Formula	Symmetry	System	Functional	Result
Rb2LiAlH6	P-3m1, no. 164	-	TASK	CBM effective mass 0.49 m0
Ru4Al3Sn	Im-3m, no. 229	-	PET-OMAD-S (machine-learned potential)	volume per atom 14.0 Å^3/atom
Ca4SeTe3	Cmmm	+3% uniaxial strain along [010], other dimensions held	HSE06	calculated minimum direct band gap 2.422 eV
SrCo2GeP	I4mm	-	OFR2	density of states N(E) averaged over approximately E_F ± 0.2 eV 0.525 states/eV per atom
GaAl2B2N5	R3m	-2.25% biaxial strain in the (0001) plane, other dimensions held	r2SCAN	strain energy per atom 17.76 meV/atom; mean in-plane stress σ_∥ (positive = tensile) -14.46 GPa
BaAg2Sn3	P6/mmm	-	LDA	volume per atom 25.6 Å^3/atom
Zn2CdAl2Se6	P1, no. 1	-	SevenNet-0 (machine-learned potential)	transverse wave speed c_T in a polycrystalline solid 1.966 km/s; Debye temperature Θ_D from the average sound velocity 220.3 K
TiNb2Al9	P-3m1	-	PET-OMAD-S (machine-learned potential)	E_form -0.29 eV atom⁻¹